TaNbVWTe8 in Cm, +4.5% biaxial strain in the (100) plane, other dimensions held by DFT (r2SCAN) -> average DOS within approximately ±0.4 eV of the Fermi level 0.424 states/eV per atom, spin polarization near the Fermi level 2.28 %, highest spin magnetic moment among all atomic sites 1.863 μ_B
trigonal W2MoVTe8 (tungsten molybdenum vanadium telluride) in P3m1 by r2SCAN+rVV10 -> lattice constant a 3.560 Å, c-axis length 28.34 Å, D_calc 8.197 g cm⁻³, ⟨dNN⟩ 2.721 Å, shortest center-to-vertex distance in the Mo coordination polyhedron 2.727 Å, first-shell Mo bond distance (max.) 2.727 Å